First-principles data

Crystal & Symmetry & System & Theory & Remark & Defect formation energy [eV] \\
\hline
Pd$_2$Te$_3$ & P-3m1 & neutral tellurium interstitial, 30-atom supercell, Te-rich conditions & TM & doubtful: it includes the strain energy of another functional's geometry & 1.0 \\
ZrScSi & P-62m & neutral zirconium vacancy, pure-element reservoirs, 27-atom supercell & DFT (PBEsol) & - & 2.9 \\
CuPd$_6$Nb & P4/mmm & neutral niobium vacancy, pure-element reservoirs, 32-atom supercell & DFT (PBEsol) & - & 3.8 \\
AgMgBa & P4/nmm & neutral silver vacancy, pure-element reservoirs, 24-atom supercell & r²SCAN+D4 & doubtful: it includes the strain energy of another functional's geometry & 0.8 \\
hexagonal HoH$_3$O$_3$ & - & neutral holmium vacancy, pure-element reservoirs, 28-atom supercell & SevenNet-l3i5 (machine-learned potential) & - & 13.2 \\
ZrSc$_3$O & Cm & neutral oxygen vacancy (next to 5 Sc and 1 Zr), pure-element reservoirs, 30-atom supercell & DFT (PBEsol) & - & 6.0 \\
Mg3Y3Ir2Zn & P31m & neutral Y vacancy, 27-atom cell, from the pure elements & DFT (r2SCAN) & - & 1.9 \\
GeSb$_2$S$_4$ & R3m & neutral interstitial hydrogen, pure-element reservoirs, 28-atom supercell & PET-OMAD-S (machine-learned potential) & doubtful: it includes the strain energy of another functional's geometry & 0.0 \\
SnSiGe2 & C222 & neutral Sn-on-Ge antisite (site 1 of 2), 24-atom cell, from the pure elements & DFT (PBEsol) & doubtful: it relaxed to a cell whose proportions differ from the given one's by over 8% & 0.3 \\
NiCo$_3$Mn$_4$ & P4/mmm & neutral nickel-on-manganese antisite (next to 4 Co and 4 Ni), pure-element reservoirs, 32-atom supercell & MACE-MPA-0 (machine-learned potential) & - & 0.6 \\
ordered Zr$_{0.8}$Ti$_{0.2}$C & R-3m & neutral interstitial nitrogen, pure-element reservoirs, 30-atom supercell & OFR2 & doubtful: it includes the strain energy of another functional's geometry & 1.9 \\
Zn$_3$Cd$_3$Se$_5$Te & Cm & neutral selenium vacancy (site 5 of 5), pure-element reservoirs, 36-atom supercell & DFT (PBEsol) & - & 2.4 \\
Pt$_{12}$WMg$_3$ & P4/mmm & neutral platinum vacancy (site 5 of 5), pure-element reservoirs, 32-atom supercell & hybrid DFT (HSE06) & doubtful: it includes the strain energy of another functional's geometry & 1.9 \\
Ta$_2$WTi$_2$C$_5$ & R3m & neutral carbon vacancy (next to 3 Ti and 3 W), pure-element reservoirs, 40-atom supercell & r²SCAN+rVV10+SOC & doubtful: it includes the strain energy of another functional's geometry & 0.4 \\
ordered InAs$_{0.875}$Sb$_{0.125}$ & R3 & neutral arsenic-on-indium antisite (site 2 of 4), pure-element reservoirs, 32-atom supercell & MS0 & doubtful: it includes the strain energy of another functional's geometry & 0.8 \\
RhYBC & P4/nmm & neutral rhodium vacancy, pure-element reservoirs, 32-atom supercell & optB86b-vdW & doubtful: it includes the strain energy of another functional's geometry & 1.1 \\